Computed values

Crystal; Symmetry; Functional; Result
Cu2InAlO4; C2/c, monoclinic; the study of doping limits (r2SCAN, against HSE06's band edges); "p-type pinning energy relative to the VBM -0.48 eV; n-type doping limit below the conduction band minimum 0.72 eV"
Si: the Si(001) surface with 1 N and 3 H added, structure 39aef1; -; PBEsol; net change in energy since the start 0.61 eV
Ra2SrTeO6; Fm-3m; r2SCAN; "high-frequency dielectric constant 3.68; min ω_opt(Γ) 42 cm^-1; max. Gamma-point phonon frequency (incl. LO/TO splitting) 725 cm^-1"
RbBr2F; P4/nmm; r2SCAN; calculated E_gap 1.90 eV
CdAlBSe4; I-4, tetragonal; r2SCAN+rVV10; calculated direct band gap 2.65 eV
LaCuS2 (011); P2_1/c, monoclinic; r2SCAN+rVV10; surface energy 0.73 J/m²
surface with Br–Si(O)–O–Si–H dimers subjected to +1% strain; -; PBE; "destabilisation due to strain and steric congestion 0.72 eV per dimer; ionization potential (IP) 5.31 eV"
Zn-ZIF with Br at the 2-position and Cl at the 4- and 5-positions of the linker; -; PBE-D3; "optical refractive index 1.505; static permittivity 2.58; volumetric mass density 1.85 g/cm3"